HSE06@PBE run on cristobalite-type BAsO4 [I-4], +1.5% biaxial strain in the (110) plane finished: theoretical electronic band gap = 6.46 eV